Calculated properties

When an O vacancy with added 2 F (charge 0; 1.8 Å into the amorphous SiO2 from the interface; nearest its centre are F at 1.0 Å, Si at 1.6 Å and F at 1.8 Å) in a stack of amorphous SiO2 on amorphous InGaZnO4 (model 2) is calculated with PBEsol on HSE06 geometries (remark: atoms' shifts narrowly missed their lab check; one small model of the interface), the defect-induced initial-state Si 2p CLS of a single atom at 1.6 Å from the centre of the defect is 0.83 eV, the defect-induced initial-state In 3d CLS of a single atom at 2.1 Å from the centre of the defect is 0.25 eV, the defect-induced initial-state O 1s CLS of a single atom at 2.2 Å from the centre of the defect is -0.01 eV, the defect-induced initial-state O 1s CLS of a single atom at 2.3 Å from the centre of the defect is 0.27 eV, the defect-induced initial-state O 1s CLS of a single atom at 2.5 Å from the centre of the defect is -0.17 eV and the defect-induced initial-state Si 2p CLS of a single atom at 2.6 Å from the centre of the defect is 0.13 eV. We ran PBEsol on HSE06 geometries on an O vacancy with added 2 H (charge +4; 0.5 Å into the amorphous SiO2 from the interface; nearest its centre are H at 0.9 Å, O at 1.5 Å and O at 2.1 Å) in a stack of monoclinic HfO2(001) on amorphous SiO2 (remark: atoms' shifts narrowly missed their lab check; one small model of the interface; atoms move off their sites; the passivant doesn't stay bonded at the defect) and found that its defect-induced initial-state Si 2p CLS of a single atom at 3.5 Å from the centre of the defect is 1.71 eV, its defect-induced initial-state O 1s CLS of a single atom at 4.0 Å from the centre of the defect is 1.63 eV, its defect-induced initial-state O 1s CLS of a single atom at 4.5 Å from the centre of the defect is 1.36 eV, its defect-induced initial-state Si 2p CLS of a single atom at 4.6 Å from the centre of the defect is 1.30 eV, its defect-induced initial-state O 1s CLS of a single atom at 4.7 Å from the centre of the defect is 1.14 eV and its defect-induced initial-state O 1s CLS of a single atom at 4.9 Å from the centre of the defect is 1.40 eV. When a Si dangling bond (backed by three O) (charge 0; spin moment 1 μB; 3.2 Å into the amorphous SiO2 from the interface; nearest its centre are Si at 0.0 Å, O at 1.6 Å and O at 1.6 Å) in a stack of SiO2/Si0.5Ge0.5(001) system with the in-plane lattice parameter fixed to that of Si is calculated with PBEsol on HSE06 geometries (remark: atoms' shifts narrowly missed their lab check; one small model of the interface; the alloy is an ordered stand-in), the defect-induced initial-state Si 2p CLS of a single atom at 0.0 Å from the centre of the defect is 0.22 eV, the mean initial-state O 1s core-level shift (CLS) in binding energy due to the defect for 3 atoms at 1.6 Å from its centre is 0.11 eV, the mean initial-state Si 2p core-level shift (CLS) in binding energy due to the defect for 3 atoms at 3.1 Å from its centre is 0.01 eV, the defect-induced initial-state O 1s CLS of a single atom at 3.2 Å from the centre of the defect is 0.07 eV, the defect-induced initial-state O 1s CLS of a single atom at 3.5 Å from the centre of the defect is 0.01 eV and the defect-induced O 1s core-level binding energy shift (initial-state approximation, single atom at 3.6 Å from the defect centre, lower-valued of 2 groups there) is -0.01 eV. When In on Si's site with added H (charge 0; 3.2 Å into the Si from the interface; nearest its centre are H at 1.0 Å, In at 1.0 Å and Si at 2.3 Å) in a stack of SiO2 layer on the (001) surface of silicon is calculated with PBEsol on HSE06 geometries (remark: atoms' shifts narrowly missed their lab check; one small model of the interface), the defect-induced initial-state Si 2p CLS of a single atom at 2.3 Å from the centre of the defect is 0.19 eV, the defect-induced initial-state Si 2p CLS of a single atom at 2.7 Å from the centre of the defect is -0.28 eV, the defect-induced initial-state Si 2p CLS of a single atom at 2.8 Å from the centre of the defect is -0.22 eV, the defect-induced initial-state Si 2p CLS of a single atom at 3.1 Å from the centre of the defect is -0.27 eV, the defect-induced initial-state O 1s CLS of a single atom at 3.2 Å from the centre of the defect is 0.03 eV and the mean initial-state Si 2p core-level shift (CLS) in binding energy due to the defect for 2 atoms at 3.5 Å from its centre is 0.01 eV. We ran PBEsol on HSE06 geometries on interstitial H (charge -1; 7.0 Å into the 4H-SiC from the interface at the C face (000-1) of 4H-SiC; nearest its centre are H at 0.0 Å, Si at 1.8 Å and Si at 1.8 Å) in a stack of SiO2/4H-SiC (polar faces, model 3) (remark: atoms' shifts narrowly missed their lab check; one small model of the interface) and found that its mean initial-state Si 2p core-level shift (CLS) in binding energy due to the defect for 4 atoms at 1.8 Å from its centre is -0.45 eV, its mean initial-state C 1s core-level shift (CLS) in binding energy due to the defect for 6 atoms at 2.2 Å from its centre is -0.57 eV and its mean initial-state Si 2p core-level shift (CLS) in binding energy due to the defect for 6 atoms at 3.6 Å from its centre is -0.39 eV. We ran PBEsol on HSE06 geometries on interstitial H (charge +1; 0.4 Å into the Si from the interface; nearest its centre are H at 0.0 Å, N at 1.0 Å and Si at 2.3 Å) in a stack of Si3N4 layer on the (001) surface of silicon (remark: atoms' shifts narrowly missed their lab check; one small model of the interface) and found that its initial-state contribution to the defect-induced Si 2p binding-energy shift ΔEB of an individual atom 2.9 Å from the defect center (algebraically higher of 2 distinct shifts at that distance) is 0.40 eV, its defect-induced initial-state N 1s CLS of a single atom at 3.0 Å from the centre of the defect is 0.45 eV, its initial-state contribution to the defect-induced Si 2p binding-energy shift ΔEB, averaged over 2 atoms 3.2 Å from the defect center (algebraically lower of 2 distinct shifts at that distance) is 0.30 eV, its initial-state contribution to the defect-induced Si 2p binding-energy shift ΔEB of an individual atom 3.2 Å from the defect center (algebraically higher of 2 distinct shifts at that distance) is 0.37 eV, its defect-induced initial-state N 1s CLS of a single atom at 3.3 Å from the centre of the defect is 0.46 eV and its defect-induced initial-state Si 2p CLS of a single atom at 3.4 Å from the centre of the defect is 0.30 eV.